When a Ga atom (bonded to 4 O; to 5 O without the defect; 3.53 Å from the defect) at an O vacancy holding two H (charge +2; as one H on metal and a hydroxyl; the missing O was bonded to 3 In and 1 Zn; nearest metals Zn at 1.7 Å, In at 2.2 Å, In at 2.3 Å, In at 2.5 Å and Zn at 3.0 Å) in amorphous-phase InGaZnO4 is calculated with LAK on r2SCAN geometries (remark: such values missed their lab check; a learned potential made the glass; the sign means little, as η is near 1), the quadrupole coupling C_Q of ⁷¹Ga is -8.7 MHz.